N_O + F near the interface of amorphous SiO2 on amorphous InGaZnO4, depth in a-InGaZnO4 = 3.0 Å, relative to interface 1 / hybrid DFT (HSE06) (remark: one site in one model; not checked against measurements) / binding energy versus interstitial F 5.1 Å into amorphous InGaZnO4, positive if bound, n-type limit with EF at the a-InGaZnO4 CBM -0.25 eV